Simulation summary

DFT-HSE06 run on C18H18Br2N2 (P21/c), C-site vacancy finished: (0/-1) charge transition level above the VBM = 3.20 eV, (0/-1) charge transition level below the CBM = 0.95 eV, (-1/-2) charge transition level above the VBM = 3.87 eV, (-1/-2) charge transition level below the CBM = 0.29 eV
DFT-r2SCAN run on rhombohedral LaAlO3 (R-3c), N on O's site next to interstitial H finished: (+5/+4) charge transition level above the VBM = -0.04 eV, (0/-2) charge transition level above the VBM = 4.29 eV
r2SCAN with HSE06 band edges run on Mo3InLiO8 (P3m1), In on the Mo site (remark: further charges may be stable) finished: (+1/0) charge transition level above the VBM = 1.17 eV, (+1/0) charge transition level below the CBM = 1.51 eV, (0/-1) charge transition level above the VBM = 2.01 eV, (0/-1) charge transition level below the CBM = 0.67 eV
DFT-r2SCAN run on zinc-blende CdTe (F-43m), Na on Cd's site next to a vacancy of Te finished: (+1/-1) charge transition level above the VBM = 0.92 eV
r2SCAN with HSE06 band edges run on Si2ON2 (Cmc21), Mo on Si's site (remark: further charges may be stable) finished: (-2/-3) charge transition level above the VBM = 5.79 eV, (-2/-3) charge transition level below the CBM = 0.82 eV
r2SCAN with HSE06 band edges run on CdZnGe2P4 (I-4), Tm on Cd's site (remark: 4f levels left out) finished: (+1/0) charge transition level above the VBM = 1.69 eV, (+1/0) charge transition level below the CBM = 0.16 eV
PBE0 run on ZnO, Cu replacing Zn (remark: at or just beyond a band edge in HSE06) finished: (0/-1) charge transition level above the VBM = 3.16 eV, (0/-1) charge transition level below the CBM = 0.05 eV; vs measured: ZnO (P63mc): defect level below the conduction band 0.2 eV (for Cu, acceptor, 0/- transition, electrical measurements), defect level below the conduction band 0.17 eV (for Cu, acceptor, admittance spectroscopy and photoluminescence)
DFT-HSE06 run on α-quartz SiO2, Li interstitial (remark: the host may rearrange around Li_i(-1)) finished: (+1/-1) charge transition level above the VBM = 6.76 eV, (+1/-1) charge transition level below the CBM = 1.02 eV
r2SCAN with HSE06 band edges run on GaCd2AgS4 (Pmn21), S-site vacancy, on the 4b lattice site at 0.23, 0.67, 0.61 (remark: further charges may be stable) finished: (+2/0) charge transition level above the VBM = 1.04 eV, (+2/0) charge transition level below the CBM = 1.18 eV
r2SCAN with HSE06 band edges run on Be2PN3 (Cmc21), Mg replacing Be (remark: further charges may be stable) finished: (+1/0) charge transition level above the VBM = 0.34 eV, (+1/0) charge transition level below the CBM = 5.99 eV
r2SCAN with HSE06 band edges run on SrTeO4 (Pbcn), native O interstitial (remark: further charges may be stable) finished: (+1/0) charge transition level above the VBM = 1.84 eV, (+1/0) charge transition level below the CBM = 2.48 eV, (0/-1) charge transition level above the VBM = 2.85 eV, (0/-1) charge transition level below the CBM = 1.48 eV, (-1/-2) charge transition level above the VBM = 3.19 eV, (-1/-2) charge transition level below the CBM = 1.13 eV
DFT-HSE06 run on CdMgSi2As4 (I-4), In replacing Cd finished: (+1/0) charge transition level above the VBM = 1.86 eV, (+1/0) charge transition level below the CBM = 0.03 eV
DFT-HSE06 run on BaGeTeO6 (P312), Cr on Te's site finished: (-2/-4) charge transition level above the VBM = 4.71 eV, (-2/-4) charge transition level below the CBM = 0.31 eV
DFT-HSE06 run on K4BeP2 (R-3m), Cu on Be's site (remark: further charges may be stable) finished: (+1/0) charge transition level above the VBM = 0.01 eV, (+1/0) charge transition level below the CBM = 1.88 eV, (0/-1) charge transition level above the VBM = 1.11 eV, (0/-1) charge transition level below the CBM = 0.78 eV
r2SCAN with HSE06 band edges run on chalcopyrite Ga2AsP, C replacing As finished: (0/-1) charge transition level above the VBM = 0.04 eV, (0/-1) charge transition level below the CBM = 2.02 eV
r2SCAN with HSE06 band edges run on NdBa2SbO6 (R-3), N replacing O (remark: 4f levels left out) finished: (0/-1) charge transition level above the VBM = 2.32 eV, (0/-1) charge transition level below the CBM = 3.41 eV
r2SCAN+rVV10 with HSE06 band edges run on BiSb3Se6 (P21/m), Se on the Bi site (remark: further charges may be stable) finished: (+1/-1) charge transition level above the VBM = 0.02 eV, (+1/-1) charge transition level below the CBM = 0.80 eV
DFT-HSE06 run on Na3SbO3 (I-43m), Cl replacing O finished: (+1/0) charge transition level above the VBM = 1.96 eV, (+1/0) charge transition level below the CBM = 2.13 eV, (0/-1) charge transition level above the VBM = 3.00 eV, (0/-1) charge transition level below the CBM = 1.08 eV
r2SCAN+rVV10 with HSE06 band edges run on InMg2AgSe4 (I-42m), Se-site vacancy (remark: further charges may be stable) finished: (+2/0) charge transition level above the VBM = 0.78 eV, (+2/0) charge transition level below the CBM = 1.43 eV
DFT-HSE06 run on TaInSr2O6 (I4/m), Ti replacing Ta (remark: further charges may be stable; The perfect crystal gains by a distortion that a defect or a carrier set off in another calculation, so it is probably unstable at 0 K, and these numbers are for the undistorted form) finished: (+1/-1) charge transition level above the VBM = 1.19 eV, (+1/-1) charge transition level below the CBM = 4.71 eV, (-1/-2) charge transition level above the VBM = 5.01 eV, (-1/-2) charge transition level below the CBM = 0.88 eV
r2SCAN with HSE06 band edges run on Mg2CaAs2 (P-3m1), As-site vacancy (remark: further charges may be stable) finished: (+2/+1) charge transition level above the VBM = 0.13 eV, (+2/+1) charge transition level below the CBM = 1.78 eV, (+1/0) charge transition level above the VBM = 1.88 eV, (+1/0) charge transition level below the CBM = 0.03 eV
DFT-HSE06 run on AlInSb2 (P-4m2), Cr replacing In finished: (0/-1) charge transition level above the VBM = 0.41 eV, (0/-1) charge transition level below the CBM = 0.85 eV, (-1/-2) charge transition level above the VBM = 1.25 eV, (-1/-2) charge transition level below the CBM = 0.01 eV
DFT-HSE06 run on wolframite-type MoMgO4, Gd replacing Mg (remark: further charges may be stable; 4f levels left out) finished: (+1/0) charge transition level above the VBM = 3.45 eV, (+1/0) charge transition level below the CBM = 0.49 eV
DFT-HSE06 run on GaAl2As3 (Cc), Mg on Ga's site finished: (0/-1) charge transition level above the VBM = 0.05 eV, (0/-1) charge transition level below the CBM = 2.03 eV